Computed values

Formula; Space group; Case; Theory; Remark; Result
amorphous In-Zn-O with In:Zn = 1:5; -; "Zn atom (bonded to 4 O; 3.51 Å from the defect) at an O vacancy (charge +2; the missing O was bonded to 4 Zn; nearest metals Zn at 1.9 Å, Zn at 2.2 Å, Zn at 2.5 Å, Zn at 2.5 Å and Zn at 3.3 Å)"; HSE06 on r²SCAN geometries; "such values missed their lab check; a learned potential made the glass"; quadrupole coupling C_Q of ⁶⁷Zn 17.1 MHz
Ge(001)-(2×1):H; -; "reaction SnH4(g) + H* → SnH3* + H2(g) (exchange with a surface group; the two bonds swap partners) at a surface Ge atom, in-plane supercell area 2.56 nm²"; r²SCAN+rVV10; -; "zero-point correction to the activation barrier (from the adsorbed state) -0.01 eV; zero-point correction to the transition-state energy (relative to the separated reactants) 0.02 eV; zero-point correction to the adsorption energy before reaction 0.03 eV; zero-point correction to the reaction energy (from the separated reactants to the separated products) -0.08 eV"
monoclinic ZrO2; -; (Al_Zr–H_i) defect complex, charge +1, spin 1/2, about C1 symmetry, nucleus: O with 3 Zr at 2.14 to 2.23 Å, with the most spin; PBEsol on HSE06 geometries; a lower, rearranged state exists; "isotropic ¹⁷O hyperfine coupling a -26.0 MHz; axial ¹⁷O hyperfine coupling b (A∥ = a + 2b) -83.8 MHz; quadrupole coupling eQVzz/h of ¹⁷O -7.89 MHz; net spin on the atom (in its Voronoi cell) 0.551 electrons"
Al(CH3)3(ads) → Al(CH3)2(ads) + CH3(ads) on Al3Ta(110) (Al termination, Br precoverage 7.2 nm⁻²); -; slab cell with a surface area of 1.4 nm²; rev-vdW-DF2; "this method missed its lab check on clean surfaces' barriers; the layer has a lower arrangement that the search missed; the surface itself rearranges; counts from the reactant's rearranged layer; may include a further rebuilding of the surface; any barrier to entering the layer is left out"; energy of the transition state relative to the gas-phase reactant -0.07 eV
amorphous oxide with a metal composition of In:Ga:Zn = 1:2:1; -; "O atom (bonded to 2 Ga and 1 Zn; 2.73 Å from the defect) at an O vacancy holding one H (charge -1; as H on metal; the missing O was bonded to 2 In, 1 Ga and 1 Zn; nearest metals Zn at 1.9 Å, In at 2.3 Å, In at 2.3 Å, Ga at 2.5 Å and In at 3.4 Å)"; DFT (r2SCAN); "such values missed their lab check; a learned potential made the glass; it may ionize in a larger cell; metals trap two of the electrons, and in HSE06 such forms are almost never as stable as charge +1"; "quadrupole coupling C_Q of ¹⁷O 4.21 MHz; field-gradient asymmetry η 0.87"
elementary step CH3CH2OH* ⟶ CH3CHOH* + H* on a Ru(0001) surface precovered with 1,5-cyclooctadiene at 1.3 nm⁻²; -; 1.59 nm² cell, cod: 1,5-cyclooctadiene; harmonic transition-state theory on rev-vdW-DF2; this method missed its lab check on clean surfaces' barriers; "log10 of the forward rate constant in s⁻¹ (200 °C) 5.5; log10 of the forward rate constant in s⁻¹ (300 °C) 6.7; log10 of the forward rate constant in s⁻¹ (400 °C) 7.5; log10 of the backward rate constant in s⁻¹ (300 °C, per site at unit coverages) 5.2"
(0001) surface of α-Al2O3, hydroxylated with 15.3 bridging OH per nm²; -; reaction O-H* + Ti(OMe)4 → O-Ti(OMe)3* + MeOH (first ligand exchange), A_cell = 1.37 nm²; RPBE//r²SCAN+rVV10; not checked against measurements; "adsorption energy before reaction (negative if bound) 0.39 eV; reaction energy (from the separated reactants to the separated products) 0.69 eV; reaction energy (from the separated reactants to the separated products, at the best site found) 0.27 eV; reaction energy (from the separated reactants to the adsorbed products, before desorption) 0.48 eV; desorption energy of the gaseous product 0.20 eV"
van der Waals bilayer of monolayer GaSe-type AlSe on polar monolayer α-In2Se3-type Ga2Se3; -; GaSe-type AlSe on the fourfold side of the polar layer, 1×1 on 1×1, polar layer strained, dipole pointing toward it; HSE06 on r²SCAN+rVV10 geometries; not checked against measurements; "valence band maximum relative to the vacuum above (at 0.28 of the way from Γ to M) -5.182 eV; share of the valence band maximum on layer 1 from the bottom 100 %; share of the valence band maximum on layer 2 from the bottom 0.00 %; conduction band minimum relative to the vacuum above (at M) -3.731 eV; share of the conduction band minimum on layer 1 from the bottom 17 %; share of the conduction band minimum on layer 2 from the bottom 83 %"
monoclinic HfO2; -; (Lu_Hf–Sn_Hf) defect complex, q = 0, S = 1/2, approximately C1 symmetry; DD-PBE0 on HSE06 geometries; -; "net spin on all the Hf atoms -0.02 electrons; net spin on all the Lu atoms 0.01 electrons; net spin on all the O atoms 1.02 electrons; net spin on all the Sn atoms -0.01 electrons"
reaction Ir(hfac)(CO)2* → Ir(CO)2* + hfac* on Ir(211) precovered with 2.2 Si per nm²; -; 1.82 nm² cell, hfac: hexafluoroacetylacetonate; RPBE//rev-vdW-DF2; "the barrier may be too high, as the path starts above the reactants' lowest state; the saddle has no imaginary mode on a rigid slab"; "activation barrier from the adsorbed reactant 1.10 eV; energy of the transition state relative to the gas-phase reactant 0.28 eV"
HfO2:Se in the polar Pca21 orthorhombic phase, 1.56% anion-site substitution; -; mechanically free Hf32O63Se cell, single-domain switching, spacer layers turning polar and polar layers nonpolar; r²SCAN+rVV10; -; "mean travel of the anions relative to the cations 0.565 Å; effective charge of an anion over its travel -1.94 e"
wurtzite Al0.67Sc0.33N(0001) capacitor with short-circuited Mo(110) electrodes; -; 8 cation planes thick, ordered alloy with zigzag chains of the rarer cation, bcc Mo strained to fit the film, abrupt single-domain model, with 1/3 H added for each outermost cation at its top interface, polarized toward the top interface; RPBE on r²SCAN+rVV10 geometries; not checked against measurements; shift of the top interface's electron barrier from the stoichiometric interface's -0.02 eV
gas-phase formation of WH2Br3 and SiH3Br from WHBr4 and SiH4 via ligand exchange; -; -; PBE0-D3(BJ)//ωB97X-D3(BJ) (ωB97X-V for some structures); "not checked against measurements; strong spin-orbit coupling is left out"; activation enthalpy at 298 K (from separated reactants, doublet path) 37.0 kJ/mol
amorphous In-Ga-O with In:Ga = 1:2; -; "Ga atom (bonded to 4 O; 3.10 Å from the defect) at an O vacancy (charge +2; the missing O was bonded to 3 Ga; nearest metals Ga at 2.2 Å, Ga at 2.6 Å, Ga at 2.6 Å, Ga at 3.1 Å and Ga at 3.2 Å)"; LAK on r²SCAN geometries; "such values missed their lab check; a learned potential made the glass; includes a lasting rearrangement of the glass"; quadrupole coupling C_Q of ⁷¹Ga 27.1 MHz
initially bare MgO(100), then modified (O replaced by 2 F: 0.7 per nm²); -; recoil ejection of F from the surface, kick along the outward normal to the F atom, which has 5 F-Mg bonds to the surface and lies 1.86 Å below the highest atom, 1.41 nm² cell at 0 K; DFT (r2SCAN); on a coarse k-mesh that may miss the band edges; computed band gap of the slab (before the kick) 4.19 eV
bare Au(111); -; ordered monolayer of the carboxylic acid C3H6O2 (R-COOH → RCOO* + ½ H2, R = ethyl), 5.49 molecules per nm², 2 per cell; rev-vdW-DF2; without the herringbone reconstruction; "mean number of bonds to the surface 2 per molecule; mean bond length from the molecule's O to the surface's Au 2.23 Å"
OSG network (SiCOH) of composition Si30C10O55H30 with a third as many CH3 groups as silicon atoms; -; reaction Si-CH3 + CH3OH → Si-OCH3 + CH4 of one molecule with one Si-CH3 bond, one 1.83 Å bond taken as representative, with the attacked Si bonded to O at 1.61, 1.62, 1.64 Å and C at 1.83 Å and the leaving C bonded to 3 H and 1 Si at 110°, 111° and 112° to the bond; r²SCAN+rVV10; "not checked against measurements; the glass is a bond-switching model"; energy of the molecule beside the bond before it reacts (relative to the free gas and the empty glass) -0.24 eV
AlN(10-10) (clean surface); -; "surface Al atom (bonded to 3 N, and to Cl of the adsorbate; 0.1 Å below the adsorbate-free surface's top heavy atom) beside reacted SiHCl3 (split into Cl2HSi (on Al and N) and Cl (on Al)), adsorbate coverage of 1.08 per nm²"; r²SCAN ΔSCF on r²SCAN+rVV10 geometries; "its lab check passed, but had no case like this; other products may be lower"; "core-level Al 2p3/2 binding-energy shift (relative to the substrate's own line) 0.48 eV; initial-state part of the Al 2p3/2 shift (relative to the substrate's own line) 0.33 eV; final-state (screening) part of the Al 2p3/2 shift (relative to the substrate's own line) 0.15 eV"
alpha-GaN; -; (Al_Ga–V_Ga) defect complex, charge -1, C1 symmetry, local vibrational mode: the highest of 5, mainly a stretch of N-Al; RPBE at r²SCAN's lattice; -; harmonic wavenumber 799 cm-1
an O vacancy near the interface of amorphous ZrO2 on amorphous Al2O3; -; 0.9 Å into the amorphous Al2O3 from interface 1; DFT (r2SCAN); "one site in one model; a metastable level in HSE06; includes a wider rearrangement of the stack; a lower structure may be missing; the same calculation in HSE06 missed its lab check"; transition level above valence band of amorphous ZrO2 (+2/+1) 3.56 eV
bare InAs(110); -; "reaction CBr4(g) → CBr3* + Br* (dissociative adsorption; CBr3 goes to the In atom and Br to the As atom) at two bonded surface atoms (bare In and bare As), in-plane supercell area 1.57 nm²"; RPBE//r²SCAN+rVV10; not checked against measurements; "adsorption energy before reaction (negative if bound) 0.11 eV; reaction energy (from the separated reactants to the product, at the best site found) -0.98 eV"
alpha-cristobalite SiO2 (101) surface carrying 4.9 × 10¹⁴ single silanols/cm²; -; "band of the C-C stretch of CH bonded to two C and Mg (mixed with the bend of CH bonded to two C and Mg; the higher in wavenumber of 2 such; 2 modes per cell) at the reacting site after the step O-SiMe3* + MgCp2 → O-Mg(C5H5)* + Si(C5H5)Me3 (earlier: SiMe3(NMe2) binds at O-H and loses NMe2 as HNMe2), 1.6 nm² per periodic cell"; r²SCAN+rVV10; the product may have lower forms; "mean length of the stretching bonds 1.418 Å; Cartesian force constant between the bond's two atoms (along the bond) 28.2 eV/Å²; share of the named motion in the band 77 %"
sellaite (MgF2); -; Ba_Mg defect, best-case growth conditions for incorporation, μ_Ba = -1.15 eV and μ_Mg = 0 eV with the elemental standard states as zero; r²SCAN with HSE06 band edges; "not converged with the cell's size; not checked against measurements"; formation energy with Fermi level at valence band top (charge 0) 2.86 eV
MgAl2O4 spinel; Fd-3m; interstitial Si; DD-RSH-CAM; the guest may have taken a host atom's site; distance from the Si atom to its nearest neighbour, O (charge +4) 1.76 Å